First-principles data

InNi3Rb2F12 in R-3m
functional: r2SCAN+U
total magnetic moment per atom: 0.28 μB/atom

In5Pd12Ce6 in P63/mcm
functional: r2SCAN meta-GGA
total magnetic moment per atom: 0.08 μB/atom

Ag4CuCl7 in Cm
functional: r2SCAN+rVV10
total magnetic moment per atom: 0.12 μB/atom

RuTiScO6 in P-31c
functional: r2SCAN meta-GGA
total magnetic moment per atom: 0.00 μB/atom

Ni4MnSi in C2/m
functional: r2SCAN meta-GGA
total magnetic moment per atom: 0.00 μB/atom

Na2Ni2RuO6 in C2/m
functional: r2SCAN+U
total magnetic moment per atom: 0.00 μB/atom

CsReP2O8 in P-3
functional: r2SCAN meta-GGA
total magnetic moment per atom: 0.00 μB/atom

Fe5Mn2V in I4/mmm
functional: r2SCAN meta-GGA
total magnetic moment per atom: 2.07 μB/atom

TcLa4Cl5 in C2/m
functional: r2SCAN+rVV10
total magnetic moment per atom: 0.03 μB/atom

FeCaBN in P4/nmm
functional: r2SCAN meta-GGA
total magnetic moment per atom: 0.49 μB/atom

GaCu3F8 in P21
functional: r2SCAN+U
total magnetic moment per atom: 0.17 μB/atom

In3TiCl6 in P21/c
functional: r2SCAN+U+rVV10
total magnetic moment per atom: 0.10 μB/atom

RuRhSr2O8 in P1
functional: r2SCAN meta-GGA
total magnetic moment per atom: 0.00 μB/atom

InYbCaSe4 in Pnma
functional: r2SCAN+rVV10
total magnetic moment per atom: 0.00 μB/atom

Zn9Fe4Ti11 in Cmmm
functional: r2SCAN meta-GGA
total magnetic moment per atom: 0.18 μB/atom

MnHgKBr5 in C2/c
functional: r2SCAN+U+rVV10
total magnetic moment per atom: 0.00 μB/atom